Computed values

Compound, Space group, Theory, Average volume per atom [A^3/atom]
Br6CsLiPd, F-43m, r2SCAN+rVV10, 31.7
Ge2MoTi2, P4/mbm, r²SCAN, 15.6
BaOSb2Sr3, I4mm, r²SCAN, 32.1
KReO4(CO2), I-4, r²SCAN, 24.9